First-principles data

compound, space group, functional, cell volume per atom [Å³ per atom]
TmZnSn2, P4/nmm, GGA-PBEsol, 22